Q: What does HISS give for phosphorus incorporated on the sulfur sublattice (site 2 of 2) in Y₄GaAsS₂ (space group P2/m) (1 in 8)?
A: The D(E) averaged from about 0.4 eV below to about 0.4 eV above E<sub>F</sub> is 0.219 states/eV per atom.

Q: What does r2SCAN+rVV10 give for Cu substituting for Pd in CaPd2NiGa4 (space group R-3m) (1 in 8)?
A: The D(E) averaged from about 0.4 eV below to about 0.4 eV above E<sub>F</sub> is 0.364 states/eV per atom.

Q: What does r2SCAN+rVV10 give for Zr<sub>2</sub>ZnN (space group No. 166)?
A: The D(E) averaged from about 0.4 eV below to about 0.4 eV above E<sub>F</sub> is 0.436 states/eV per atom.

Q: What does PBEsol give for Mn<sub>4</sub>NiAuN<sub>2</sub> (space group No. 187)?
A: The D(E) averaged from about 0.4 eV below to about 0.4 eV above E<sub>F</sub> is 0.675 states/eV per atom, the near-E<sub>F</sub> spin polarization is -23.79 % and the maximum local spin moment is 2.220 μ_B.